DFT results

CH3 adsorbed on Si-terminated CoSi2(111) precovered with 16.1 Si per nm², 1.12 nm² cell | optB88-vdW//rev-vdW-DF2 (remark: the same calculation in rev-vdW-DF2 missed its lab check on clean surfaces) | Ead (negative = bound): -2.75 eV | adsorption energy difference from the bare surface (positive if weaker): -0.43 eV
COS adsorbed on α-cristobalite SiO₂(101) with 2.4 –OSi(CH3)3 and 2.4 –OH per nm², 0.61 intact molecules per nm² | ωB97M-V//r2SCAN+rVV10 (remark: not checked against measurements; one of several forms of this termination; at best metastable, as a reacted form is lower in r2SCAN+rVV10) | energy of adsorption, negative when adsorption is favorable: -0.37 eV
AlCl3 adsorbed on fluorinated anatase TiO2(001), with 4.7 terminal F per nm², 0.78 intact molecules per nm² | HSE06-D3//r2SCAN+rVV10 (remark: not checked against measurements; the real surface's reconstruction is left out; counts from the monomer, though the vapour can be largely dimers) | energy of adsorption, negative when adsorption is favorable: -1.62 eV
H₂ on the (321) surface of molybdenum | RPBE//rev-vdW-DF2 (remark: the same calculation in rev-vdW-DF2 missed its lab check) | Ead (negative = bound): -0.27 eV
Ti(OiPr)4 adsorbed on 4H-SiC(0001), with one H on each top Si atom, 0.64 intact molecules per nm² | rev-vdW-DF2//r2SCAN+rVV10 (remark: not checked against measurements) | energy of adsorption, negative when adsorption is favorable: -0.72 eV
AsH₃ on the bare p(2×2)-reconstructed Ge(100) surface with buckled dimers, 0.78 intact molecules per nm² | RPBE-D3//r2SCAN+rVV10 (remark: the same calculation in r2SCAN+rVV10 missed its lab check; at best metastable, as a reacted form is lower in r2SCAN+rVV10) | energy of adsorption, negative when adsorption is favorable: -0.59 eV
CF₂ adsorbed at aminated monoclinic HfO₂(001) (bridging NH₂: 3.8 nm⁻², bridging OH: 3.8 nm⁻²), 0.95 intact molecules per nm² | r2SCAN+rVV10 (remark: not checked against measurements; the surface is metastable, as it has a lower form; at best metastable, as a reacted form is lower in r2SCAN+rVV10; a bond of the surface opens) | energy of adsorption, negative when adsorption is favorable: -1.50 eV
Ru(PhEt)(chd) adsorbed on Ru(0001), PhEt: ethylbenzene, chd: 1,3-cyclohexadiene | optB88-vdW//rev-vdW-DF2 (remark: the same calculation in rev-vdW-DF2 missed its lab check) | Ead (negative = bound): -1.85 eV | formation energy with Ru(s), CH₄(g) and H₂(g) as reference states: 12.96 eV
CO₂* on O-precovered Ir(111), 9.7 O nm⁻², slab area 1.03 × 10⁻¹⁴ cm² per cell | RPBE//rev-vdW-DF2 (remark: the same calculation in rev-vdW-DF2 missed its lab check on clean surfaces; the search may have missed a lower arrangement of the layer) | Ead (negative = bound): 0.11 eV | adsorption energy difference from the bare surface (positive if weaker): 0.01 eV
Al(N(CH3)2)2(Me-amd) adsorbed on Al-terminated RuAl(100), Me-amd: N,N'-dimethylacetamidinate | r2SCAN+rVV10//rev-vdW-DF2 (remark: the same calculation in rev-vdW-DF2 missed its lab check) | Ead (negative = bound): -3.02 eV | formation energy taking Al(s), CH₄(g), NH₃(g) and H₂(g) as the reference states: 4.75 eV
Si(nPr)(OMe)3 adsorbed on hydroxylated monoclinic ZrO2(-111), with 4.5 bridging OH per nm², 0.75 intact molecules per nm² | rev-vdW-DF2//r2SCAN+rVV10 (remark: not checked against measurements; a bond of the surface opens) | energy of adsorption, negative when adsorption is favorable: -1.87 eV
In(acac)3 precursor on hydroxylated α-Al₂O₃(0001) (bridging OH density 15.3 per nm²), 0.73 intact molecules per nm² | HSE06-D3//r2SCAN+rVV10 (remark: not checked against measurements) | energy of adsorption, negative when adsorption is favorable: -2.00 eV
atomic F adsorbed on Si-terminated IrSi(011) (axes b < a < c) precovered with 5.7 F per nm², 1.57 nm² cell | optB88-vdW//rev-vdW-DF2 (remark: the same calculation in rev-vdW-DF2 missed its lab check on clean surfaces; the surface itself rearranges; an adsorbed state may be short-lived) | Ead (negative = bound): -4.46 eV | adsorption energy difference from the bare surface (positive if weaker): 1.02 eV
Si2H6 adsorbed on hydroxylated bixbyite Y2O3(111), with 3.1 bridging OH per nm², coverage 0.52 per nm², intact | r2SCAN+rVV10 (remark: not checked against measurements) | energy of adsorption, negative when adsorption is favorable: -1.19 eV
Ta(NtBu)(NEtMe)3 adsorbed on bare Cu(111), 0.67 intact molecules per nm² | vdW-DF2 (remark: the same calculation in r2SCAN+rVV10 missed its lab check) | energy of adsorption, negative when adsorption is favorable: -0.47 eV
SiH₂Cl₂ on Ni/Si-terminated NiSi(111) | optB88-vdW//rev-vdW-DF2 (remark: the same calculation in rev-vdW-DF2 missed its lab check) | Ead (negative = bound): -0.49 eV | reaction energy to form it from the gases HCl, SiH₄ and H₂: -2.13 eV
Cl adatom on Ni(111) | RPBE//rev-vdW-DF2 (remark: the same calculation in rev-vdW-DF2 missed its lab check) | Ead (negative = bound): -3.05 eV | energy of formation from HCl(g) and H₂(g): -0.84 eV
Cr(CO)₆ adsorbate on NH₂/NH-terminated β-Si₃N₄(0001) (6.0 NH₂ nm⁻², 6.0 NH nm⁻²), 0.67 intact molecules per nm² | ωB97M-V//r2SCAN+rVV10 (remark: not checked against measurements) | energy of adsorption, negative when adsorption is favorable: -0.45 eV
AlMe3 adsorbed on Si(111), with one H on each top Si atom, coverage 0.87 per nm², intact | ωB97M-V//r2SCAN+rVV10 (remark: not checked against measurements; counts from the monomer, though the vapour can be largely dimers) | energy of adsorption, negative when adsorption is favorable: -0.45 eV
SiH(NMe2)3 adsorbed on bare W(110), 0.88 intact molecules per nm² | vdW-DF2 (remark: the same calculation in r2SCAN+rVV10 missed its lab check; at best metastable, as a reacted form is lower in r2SCAN+rVV10) | energy of adsorption, negative when adsorption is favorable: -0.47 eV
B₂H₆ on fluorinated wurtzite ZnO(10-10), surface F density 11.9 × 10¹⁴ cm⁻², 0.75 intact molecules per nm² | r2SCAN+rVV10 (remark: not checked against measurements; the surface is metastable, as it has a lower form; at best metastable, as a reacted form is lower in r2SCAN+rVV10) | energy of adsorption, negative when adsorption is favorable: -0.40 eV
BuPO3H2 adsorbed on TiN(111), with a full layer of O in the places of the next N, 0.68 intact molecules per nm² | rev-vdW-DF2 (remark: not checked against measurements; an idealized termination; at best metastable, as a reacted form is lower in r2SCAN+rVV10; a bond of the surface opens) | energy of adsorption, negative when adsorption is favorable: -1.86 eV
SiCl₄ on an amorphous Si₂N₂O substrate functionalized with NH₂ (1.7/nm²), OH (3.4/nm²) and NH (3.4/nm²), 0.85 intact molecules per nm² | RPBE-D3//r2SCAN+rVV10 (remark: not checked against measurements; one small patch, and a learned potential made the glass; the surface is metastable, as it has a lower form) | energy of adsorption, negative when adsorption is favorable: -0.42 eV
SiI₃N(CH₃)₂(ads) on Si-terminated TiSi₂(111), C54 phase | RPBE//rev-vdW-DF2 (remark: the same calculation in rev-vdW-DF2 missed its lab check) | Ead (negative = bound): 0.43 eV | ΔE_form against gas-phase CH₄, NH₃, SiH₄, HI and H₂: 0.64 eV
I adsorbed on the Al/Ni-terminated (110) surface of NiAl with 10.7 preadsorbed O atoms per nm², slab area 0.94 × 10⁻¹⁴ cm² per cell | RPBE//rev-vdW-DF2 (remark: the same calculation in rev-vdW-DF2 missed its lab check on clean surfaces; the surface itself rearranges) | Ead (negative = bound): -1.64 eV | adsorption energy difference from the bare surface (positive if weaker): 0.50 eV